ωB97M-V/C-PCM//B3LYP-D4 predicts that the aqueous cleavage of the Si-N bond of Si(OH)3-NHSiH3 (a cluster model of silicon nitride) by water (helped by NH4⁺) (3 further explicit waters, etchant at 1 mol/L, associative path) (remark: this method missed its lab check; ωB97M-V's Si-N barriers are far below those from measured etch rates) has a Gibbs energy of activation at 25 °C taken as the largest increase from the reactants or any preceding minimum of 74.7 kJ/mol and a log10 of the Eyring rate constant per bond (s⁻¹) at 25 °C and 1 M etchant of -0.3.
PBE0-D3(BJ)/SMD//B3LYP-D4 predicts that water attack on Si(OH)3-H with Si–H bond rupture in aqueous media (3 further explicit waters, in pure water, associative path) (remark: this method missed its lab check) has a Gibbs energy of activation at 25 °C taken as the largest increase from the reactants or any preceding minimum of 94.7 kJ/mol and a lg(k/s⁻¹) per bond from Eyring theory in pure H2O at 25 °C of -3.8.
LC-ωPBE-D3(BJ)/SMD//B3LYP-D4 predicts that the aqueous cleavage of the Si-O bond of SiH-O at a corner of the cage Si4O6, whose other corners bear H (a cluster model of hydrogen silsesquioxane) by water (helped by H3PO4) (3 further explicit waters, etchant at 1 mol/L, associative path) (remark: this method missed its lab check; a lower path may exist) has a Gibbs energy of activation at 25 °C taken as the largest increase from the reactants or any preceding minimum of 54.2 kJ/mol and a log10 of the Eyring rate constant per bond (s⁻¹) at 25 °C and 1 M etchant of 3.3.
ωB97M-V/SMD//B3LYP-D4 predicts that F⁻-induced Si–Si bond breaking in water at a Si(OH)2-Si edge position of the H-passivated Si10 cage mimicking Si(100) (3 further explicit waters, etchant at 1 mol/L, associative path) (remark: this method missed its lab check) has a Gibbs energy of activation at 25 °C taken as the largest increase from the reactants or any preceding minimum of 33.2 kJ/mol, a log10 of the Eyring rate constant per bond (s⁻¹) at 25 °C and 1 M etchant of 7.0 and a log_10 of the per-bond second-order Eyring rate constant (M⁻¹ s⁻¹) at 25 °C in the dilute limit of 7.0.
ωB97M-V/C-PCM//B3LYP-D4 predicts that the Si-N hydrolysis reaction, assisted by H2PO4⁻, in aqueous etching of silicon nitride (modeled as a Si(NH2)3-NH2 cluster) (3 further explicit waters, etchant at 1 mol/L, an alternative to the lowest path found, associative path) (remark: this method missed its lab check; ωB97M-V's Si-N barriers are far below those from measured etch rates) has a Gibbs energy of activation at 25 °C taken as the largest increase from the reactants or any preceding minimum of 45.0 kJ/mol.
r2SCAN-D4/SMD//B3LYP-D4 predicts that the aqueous cleavage of the Si-O bond of Si(CH3)2(CH2OC(O)(C(CH3)(=CH2)))-OCH3 by OH⁻ (3 further explicit waters, etchant at 1 mol/L, associative path) (remark: this method missed its lab check) has a Gibbs energy of activation at 25 °C taken as the largest increase from the reactants or any preceding minimum of 51.5 kJ/mol and a log10 of the Eyring rate constant per bond (s⁻¹) at 25 °C and 1 M etchant of 3.8.
ωB97M-V/C-PCM//B3LYP-D4 predicts that the aqueous cleavage of the Si-O bond of SiF-O at a corner of the cage Si4O6, whose other corners bear H (a cluster model of SiO2) by H3PO4 (3 further explicit waters, etchant at 1 mol/L, an alternative to the lowest path found, associative path) (remark: this method missed its lab check) has a Gibbs energy of activation at 25 °C taken as the largest increase from the reactants or any preceding minimum of 44.3 kJ/mol.
PBE0-D3(BJ)/SMD//B3LYP-D4 gives the aqueous cleavage of the B-O bond of B(OH)2-OB(OH)2 (a cluster model of B2O3) by HF2⁻ (3 further explicit waters, etchant at 1 mol/L, associative path) (remark: this method missed its lab check) a Gibbs energy of activation at 25 °C taken as the largest increase from the reactants or any preceding minimum of 49.8 kJ/mol and a log10 of the Eyring rate constant per bond (s⁻¹) at 25 °C and 1 M etchant of 4.1.
r2SCAN-D4/SMD//B3LYP-D4 predicts that the reaction in which HF2⁻ cleaves the Ge–N bond of Ge(OH)3-NH2, a model fragment of an oxidised germanium nitride surface, in an aqueous medium (3 further explicit waters, etchant at 1 mol/L, associative path) (remark: this method missed its lab check) has a Gibbs energy of activation at 25 °C taken as the largest increase from the reactants or any preceding minimum of 30.5 kJ/mol and a log10 of the Eyring rate constant per bond (s⁻¹) at 25 °C and 1 M etchant of 7.5.
PBE0-D3(BJ)/SMD//B3LYP-D4 predicts that the aqueous etching reaction in which HF acts with H3PO4 to split the Si–N bond of Si(NH2)3-N(SiH3)2 (a model cluster for Si3N4) (3 further explicit waters, etchant at 1 mol/L, its parts already together, associative path) (remark: this method missed its lab check; probably overstates the barrier, as another protonated group would leave first; ωB97M-V's Si-N barriers are far below those from measured etch rates) has a ΔG‡ at 25 °C (maximum rise in G from the reactants or any prior on- or off-path minimum) of 123.8 kJ/mol and a log₁₀(k_TST/s⁻¹) per bond (25 °C, [preassociated etchant] = 1 M) of -8.9.
LC-ωPBE-D3(BJ)/SMD//B3LYP-D4 gives the aqueous Ti(OH)3-OTi(OH)3 + H2O2 reaction (Ti–O cleaved, etchant O–O bond preserved, TiO2 cluster model) (3 further explicit waters, etchant at 1 mol/L, a path on which the metal first binds the new group) (remark: this method missed its lab check; the metal has fewer neighbors than in many solids, so may react far more easily than its film; the metal may hold too few waters; ωB97M-V's barriers on metals are below measured ones; forms with a further bridge, which can be much lower, were left out) a Gibbs energy of activation at 25 °C taken as the largest increase from the reactants or any preceding minimum of 58.7 kJ/mol and a log10 of the Eyring rate constant per bond (s⁻¹) at 25 °C and 1 M etchant of 2.5.
r2SCAN-D4/SMD//B3LYP-D4 gives the wet-etch step in which aqueous HF2⁻ breaks the Si-O bond of the SiO2 cluster model Si(OH)F2-OSiH3 (2 further explicit waters, etchant at 1 mol/L, an alternative to the lowest path found, associative path) (remark: this method missed its lab check) a Gibbs energy of activation at 25 °C taken as the largest increase from the reactants or any preceding minimum of 31.5 kJ/mol.
ωB97M-V/C-PCM//B3LYP-D4 predicts that Si–O bond scission in aqueous Si(OSiH3)(OH)2-OSiH3, a molecular model of SiO2, by H2O with the aid of H3PO4 (3 further explicit waters, etchant at 1 mol/L, associative path) (remark: this method missed its lab check) has a Gibbs energy of activation at 25 °C taken as the largest increase from the reactants or any preceding minimum of 90.9 kJ/mol and a log10 of the Eyring rate constant per bond (s⁻¹) at 25 °C and 1 M etchant of -3.1.
ωB97M-V/SMD//B3LYP-D4 gives the aqueous cleavage of the Si-N bond of SiH-NH at a corner of the cage Si4(NH)6, whose other corners bear H (a cluster model of silicon nitride) by water (3 further explicit waters, in pure water, an alternative to the lowest path found, direct path with no adduct) (remark: this method missed its lab check; ωB97M-V's Si-N barriers are far below those from measured etch rates) a Gibbs energy of activation at 25 °C taken as the largest increase from the reactants or any preceding minimum of 81.5 kJ/mol.
r2SCAN-D4/SMD//B3LYP-D4 predicts that the aqueous cleavage of the Si-N bond of Si(OPO(OH)2)(OH)2-NHSiH3 (a cluster model of nitride in phosphoric acid) by HF (3 further explicit waters, etchant at 1 mol/L, associative path) (remark: this method missed its lab check; ωB97M-V's Si-N barriers are far below those from measured etch rates) has a Gibbs energy of activation at 25 °C taken as the largest increase from the reactants or any preceding minimum of 29.8 kJ/mol and a log10 of the Eyring rate constant per bond (s⁻¹) at 25 °C and 1 M etchant of 7.6.
PBE0-D3(BJ)/SMD//B3LYP-D4 gives the aqueous cleavage of the Si-O bond of Si(CH3)3-OSi(OH)3 (a cluster model of a silylated oxide or low-k film) by H2O2 (keeping its O-O bond) (3 further explicit waters, etchant at 1 mol/L, associative path) (remark: this method missed its lab check) a Gibbs energy of activation at 25 °C taken as the largest increase from the reactants or any preceding minimum of 138.1 kJ/mol and a log10 of the Eyring rate constant per bond (s⁻¹) at 25 °C and 1 M etchant of -11.4.
r2SCAN-D4/SMD//B3LYP-D4 predicts that Si–H bond cleavage in Si(OH)2F-H by F⁻ in aqueous solution (3 further explicit waters, etchant at 1 mol/L, associative path) (remark: this method missed its lab check) has a Gibbs energy of activation at 25 °C taken as the largest increase from the reactants or any preceding minimum of 60.1 kJ/mol and a log10 of the Eyring rate constant per bond (s⁻¹) at 25 °C and 1 M etchant of 2.3.
ωB97M-V/C-PCM//B3LYP-D4 gives the aqueous reaction between the HF2⁻ anion and Si(OH)3-CH2SiH3 (a cluster analogue of SiC or SiCO) that breaks the Si–C linkage (6 further explicit waters, etchant at 1 mol/L, associative path) (remark: this method missed its lab check) a Gibbs energy of activation at 25 °C taken as the largest increase from the reactants or any preceding minimum of 146.5 kJ/mol and a log10 of the Eyring rate constant per bond (s⁻¹) at 25 °C and 1 M etchant of -12.9.
DLPNO-CCSD(T)/CBS//B3LYP-D4 plus ωB97M-V/SMD solvation gives the aqueous oxidation of the Ge-Si bond of Ge(SiH3)(OH)2-SiH3 (a cluster model of SiGe) by HO2⁻ (1 further explicit water, etchant at 1 mol/L, multistep oxidation) (remark: this method missed its lab check; with so few waters the separated reactants lie too high, so the etchant seems too reactive; ωB97M-V's barriers for Ge and SiGe are far above those from measured etch rates) a Gibbs energy of activation at 25 °C taken as the largest increase from the reactants or any preceding minimum of 32.5 kJ/mol and a log10 of the Eyring rate constant per bond (s⁻¹) at 25 °C and 1 M etchant of 7.1.
ωB97M-V/SMD//B3LYP-D4 predicts that the wet-etch step in which F⁻(aq) cleaves the Si-Si bond of Si(GeH3)2(OH)-SiH3 (cluster model of SiGe) (3 further explicit waters, etchant at 1 mol/L, an alternative to the lowest path found, associative path) (remark: this method missed its lab check) has a Gibbs energy of activation at 25 °C taken as the largest increase from the reactants or any preceding minimum of 69.6 kJ/mol.
PBE0-D3(BJ)/SMD//B3LYP-D4 predicts that the aqueous cleavage of the Si-Si bond of SiH3-SiH3 (a cluster model of silicon) by F⁻ with NH4⁺ (3 further explicit waters, etchant at 1 mol/L, its parts already together, associative path) (remark: this method missed its lab check; rough, as its top isn't a saddle) has a Gibbs energy of activation at 25 °C taken as the largest increase from the reactants or any preceding minimum of 103.1 kJ/mol and a log₁₀(k_TST/s⁻¹) per bond (25 °C, [preassociated etchant] = 1 M) of -5.3.
ωB97M-V/C-PCM//B3LYP-D4 predicts that HF2⁻ attack on Si(OH)2F-H in water leading to Si–H cleavage (3 further explicit waters, etchant at 1 mol/L, associative path) (remark: this method missed its lab check) has a Gibbs energy of activation at 25 °C taken as the largest increase from the reactants or any preceding minimum of 55.6 kJ/mol and a log10 of the Eyring rate constant per bond (s⁻¹) at 25 °C and 1 M etchant of 3.1.
ωB97M-V/C-PCM//B3LYP-D4 predicts that aqueous-phase Si–H bond breaking induced by OH⁻ in the Si(GeH3)F2–H cluster representing SiGe (3 further explicit waters, etchant at 1 mol/L, associative path) (remark: this method missed its lab check; another path, with a much lower barrier, may be taken instead) has a Gibbs energy of activation at 25 °C taken as the largest increase from the reactants or any preceding minimum of 71.8 kJ/mol and a log10 of the Eyring rate constant per bond (s⁻¹) at 25 °C and 1 M etchant of 0.2.
PBE0-D3(BJ)/SMD//B3LYP-D4 predicts that B–O hydrolysis assisted by H2SO4(aq) in borosilicate glass modeled as the B(OH)2–OSi(OH)3 cluster (3 further explicit waters, etchant at 1 mol/L, its parts already together, an alternative to the lowest path found, associative path) (remark: this method missed its lab check) has a Gibbs energy of activation at 25 °C taken as the largest increase from the reactants or any preceding minimum of 55.5 kJ/mol.
DLPNO-CCSD(T)/CBS//B3LYP-D4 plus ωB97M-V/SMD solvation gives Si-Si bond breaking by H2O with the aid of F⁻(aq) for silicon modeled as a SiH(SiH3)2-SiH3 cluster (3 further explicit waters, etchant at 1 mol/L, associative path) (remark: this method missed its lab check) a Gibbs energy of activation at 25 °C taken as the largest increase from the reactants or any preceding minimum of 134.1 kJ/mol and a log10 of the Eyring rate constant per bond (s⁻¹) at 25 °C and 1 M etchant of -10.7.
ωB97M-V/SMD//B3LYP-D4 gives the aqueous cleavage of the Si-O bond of Si(OSiH3)(CH3)2-OSiH3 (a cluster model of a low-k organosilicate) by water (helped by H3PO4) (3 further explicit waters, etchant at 1 mol/L, direct path with no adduct) (remark: this method missed its lab check) a Gibbs energy of activation at 25 °C taken as the largest increase from the reactants or any preceding minimum of 102.8 kJ/mol, a log10 of the Eyring rate constant per bond (s⁻¹) at 25 °C and 1 M etchant of -5.2 and a log_10 of the per-bond second-order Eyring rate constant (M⁻¹ s⁻¹) at 25 °C in the dilute limit of -5.2.
ωB97M-V/SMD//B3LYP-D4 gives the aqueous cleavage of the Si-C bond of Si(OH)3-CH2SiH3 (a cluster model of SiC or SiCO) by F⁻ (4 further explicit waters, etchant at 1 mol/L, associative path) (remark: this method missed its lab check) a Gibbs energy of activation at 25 °C taken as the largest increase from the reactants or any preceding minimum of 136.5 kJ/mol, a log10 of the Eyring rate constant per bond (s⁻¹) at 25 °C and 1 M etchant of -11.1 and a log_10 of the per-bond second-order Eyring rate constant (M⁻¹ s⁻¹) at 25 °C in the dilute limit of -11.1.
LC-ωPBE-D3(BJ)/SMD//B3LYP-D4 predicts that Si–Si bond cleavage in the silicon cluster model Si(SiH3)(OH)2-SiH3 by HF and H3O⁺ in aqueous solution (3 further explicit waters, etchant at 1 mol/L, its parts already together, associative path) (remark: this method missed its lab check) has a Gibbs energy of activation at 25 °C taken as the largest increase from the reactants or any preceding minimum of 111.2 kJ/mol and a log₁₀(k_TST/s⁻¹) per bond (25 °C, [preassociated etchant] = 1 M) of -6.7.
ωB97M-V/SMD//B3LYP-D4 predicts that the aqueous cleavage of the Si-Ge bond of Si(OSiH3)3-GeH3 (a cluster model of SiGe under its native oxide) by HF (3 further explicit waters, etchant at 1 mol/L, associative path) (remark: this method missed its lab check; ωB97M-V's barriers for Ge and SiGe are far above those from measured etch rates) has a Gibbs energy of activation at 25 °C taken as the largest increase from the reactants or any preceding minimum of 77.6 kJ/mol, a log10 of the Eyring rate constant per bond (s⁻¹) at 25 °C and 1 M etchant of -0.8 and a log_10 of the per-bond second-order Eyring rate constant (M⁻¹ s⁻¹) at 25 °C in the dilute limit of -0.8.
ωB97M-V/SMD//B3LYP-D4 predicts that In–O bond cleavage in InF2(H2O)-OIn(OH)2(H2O) (a cluster model of In2O3) by HCl in aqueous solution (3 further explicit waters, etchant at 1 mol/L, its parts already together, a path on which the metal first binds the new group) (remark: this method missed its lab check; the metal has fewer neighbors than in many solids, so may react far more easily than its film; the metal may hold too few waters; ωB97M-V's barriers on metals are below measured ones; forms with a further bridge, which can be much lower, were left out) has a Gibbs energy of activation at 25 °C taken as the largest increase from the reactants or any preceding minimum of 53.4 kJ/mol and a log₁₀(k_TST/s⁻¹) per bond (25 °C, [preassociated etchant] = 1 M) of 3.4.
ωB97M-V/C-PCM//B3LYP-D4 gives the reaction in which OH⁻ cleaves the Nb–N bond of NbO(OH)2-NHNbO(OH)2, a model fragment of an oxidised niobium nitride surface, in an aqueous medium (3 further explicit waters, etchant at 1 mol/L, hydrolysis) (remark: this method missed its lab check; the metal has fewer neighbors than in many solids, so may react far more easily than its film; the metal may hold too few waters; ωB97M-V's barriers on metals are below measured ones; forms with a further bridge, which can be much lower, were left out) a Gibbs energy of activation at 25 °C taken as the largest increase from the reactants or any preceding minimum of 61.9 kJ/mol and a log10 of the Eyring rate constant per bond (s⁻¹) at 25 °C and 1 M etchant of 2.0.
LC-ωPBE-D3(BJ)/SMD//B3LYP-D4 gives the aqueous cleavage of the Si-N bond of Si(NH2)3-NHSiH3 (a cluster model of silicon nitride) by acid hydrolysis with H3O⁺ (3 further explicit waters, etchant at 1 mol/L, a second alternative to the lowest path found, associative path) (remark: this method missed its lab check; ωB97M-V's Si-N barriers are far below those from measured etch rates) a Gibbs energy of activation at 25 °C taken as the largest increase from the reactants or any preceding minimum of 69.1 kJ/mol.